Calculated properties

compound & space group & system & theory & result \\
\hline
Rb$_2$SCl$_6$ & Fm$\bar{3}$m, #225 & +1% uniaxial strain along [111], other dimensions held & GGA-PBEsol & strain energy 0.107 meV atom⁻¹; uniaxial stress (+ tensile, − compressive) 0.261 GPa \\
MgCuZn$_2$ & I$\bar{4}$m2, #119 & - & DFT-LDA & volume 13.6 Å^3/atom \\